Calculated properties

## gas-phase dissociation Me2SO → CH3S(O)CH2 + H, parent molecule: dimethyl sulfoxide
PBE0-D3(BJ)//ωB97X-D3(BJ) results
remark: not checked against measurements
bond strength (BDE, 0 K): 4.15 eV

## unimolecular gas-phase decomposition of CoCl₂(NH₂) to CoCl₂ + NH₂
PBE0-D3(BJ)//ωB97X-D3(BJ) results
remark: not checked against measurements
bond strength (BDE, 0 K): 1.49 eV